First-principles data

With r2SCAN+rVV10, we obtain for rocksalt-structured Zn$_{0.67}$Mg$_{0.33}$O with substitutional Sr at a cation fraction of 4.17% (cell and ions relaxed to zero stress, single Zn$_{30}$Mg$_{16}$Sr$_{2}$O$_{48}$ SQS cell) a mean Bader charge of Zn of 1.31 e, a mean Bader charge of Mg of 1.75 e, a mean Bader charge of Sr of 1.50 e and a mean Bader charge of O of -1.47 e.